Computed values

At the r2SCAN+rVV10 level, 1,2,4-triazole adsorbed on Ru(0001), with a full layer of H in fcc hollows (non-dissociative adsorption, θ = 0.99 nm⁻²) shows a d_min(N_ads-Ru_surf) of 2.36 Å, a largest change in d(C–N) from the free to the adsorbed molecule of -0.010 Å, a largest change in d(N–H) from the free to the adsorbed molecule of 0.010 Å and a largest N-N bond length change, adsorbed minus free molecule of -0.003 Å.